First-principles data

Ga4N2PAs(010) surface in Cm, 3.5 Å film; r2SCAN meta-GGA; ionization energy 5.62 eV
Mg2HgHf3Ti3Ag3 in Cmm2; r2SCAN meta-GGA; volume 19.1 Å³/atom
Co3Ag2Cu2 in R3m; EAM (force field); elastic constant C44 33.64 GPa; Poisson's ratio (Hill average) 0.366; longitudinal speed of sound in a polycrystal 4.531 km/s; transverse speed of sound in a polycrystal 2.083 km/s; elastic Debye temperature 294.5 K
Ni7As2Te in I4/mmm; GGA-PBEsol; bulk modulus 175 GPa
In4Ga11GeP4As12 in Imm2; r2SCAN meta-GGA; lattice constant a 8.118 Å; lattice constant b 16.26 Å; lattice constant c 11.51 Å
Ag3Cu2Al5 in Cm, neutral aluminum vacancy defect (Vac(Al)) (next to 4 Ag, 6 Al and 2 Cu), 30-atom cell; GGA-PBEsol; density of states within about 0.4 eV of the Fermi level 0.246 states/eV per atom
LaPt2ZnSi in P4/nmm, aluminum dopant on a zinc site (Al(Zn)), 25% Al; HSE06 hybrid DFT; density of states within about 0.4 eV of the Fermi level 0.551 states/eV per atom
SrGa5(11-20) surface in P6/mmm, 11.4 Å film; GGA-PBEsol; surface energy 0.75 J/m2
SrTiN2(100) surface in P4/nmm, 9.6 Å film; HSE06 hybrid DFT; ionization energy 3.96 eV
Nb5Se4 in I4/m, vanadium dopant on a niobium site (7-fold site), 1 in 15; GFN1-xTB (tight binding); density of states within about 0.4 eV of the Fermi level 1.560 states/eV per atom
monoclinic InVO4 in C2/m, niobium dopant on an indium site (Nb(In)) (site 1 of 2), 12.5% Nb; HSE06 hybrid DFT; calculated widest gap near the Fermi level 2.537 eV; calculated gap between filled and empty levels 2.537 eV; net spin moment of the cell 2 μB; largest spin moment on one atom 0.732 μB
Pd7Cu3 in C2/m, neutral copper vacancy defect (Vac(Cu)) (next to 2 Cu and 10 Pd), 30-atom cell, Pd-rich; BEEF-vdW (remark: doubtful: it includes the strain energy of another functional's geometry); defect formation energy 1.01 eV
CuCr2O4 in I41/amd, Ni substituting for Cu, 1 in 4; HSE06 hybrid DFT (remark: doubtful); net spin moment of the cell 23 μB; largest spin moment on one atom 2.878 μB
MoPAs in Cmc21, (010) surface, 17.2 Å film; DFT-LDA; work function 4.97 eV
AlB2-type VB2 in P6/mmm, tantalum dopant on a vanadium site (Ta(V)), 1 in 8; DFT-LDA; density of states within about 0.4 eV of the Fermi level 0.410 states/eV per atom
Mg2SeTe(110) surface in I-42d, 13.1 Å film; HSE06 hybrid DFT; mean distance to the nearest neighbour 2.599 Å; distance between the film's outermost nuclei 11.44 Å; shortest distance between two atoms 2.490 Å
CaPdNi3B in P6/mmm, aluminum dopant on a boron site (Al(B)), 1 in 6; HSE06 hybrid DFT; substitution energy 1.28 eV
Ca2Au2Al in C2/c, (100) surface, 4.9 Å film; r2SCAN meta-GGA; mean distance to the nearest neighbour 2.732 Å; distance between the film's outermost nuclei 3.031 Å; shortest distance between two atoms 2.596 Å
RuPtCuAl in Pmmm; GGA-PBEsol; density of states within about 0.4 eV of the Fermi level 0.730 states/eV per atom
MgHf2S4(001) surface in C2/m, 5.5 Å film; PET-OMat-S (machine-learned potential); surface energy 1.54 J/m2
SrRu2Ge2(101) surface in I4/mmm, 7.9 Å film; GGA-PBEsol; density of states within about 0.2 eV of the Fermi level 0.837 states/eV per atom
Sr2TeH2 in C2/m; GGA-PBEsol (remark: doubtful: it relaxed to a cell whose proportions differ from the given one's by over 8%); mean electron mass 0.37 m_e
Pd7InSb2As2 in C2/m, neutral arsenic-on-palladium antisite defect (As(Pd)) (12-fold site), 48-atom cell, from the pure elements; GGA-PBEsol; defect formation energy 1.44 eV
Ti2Pt2CoCu3 in Pm; r2SCAN meta-GGA; volume 13.3 Å³/atom